Na2Au2PuSe4 (C2/m, monoclinic)
functional: HSE
calculated E_gap: 0.0 eV

Cs3UF7 (Cm, monoclinic)
functional: HSE
calculated E_gap: 3.7 eV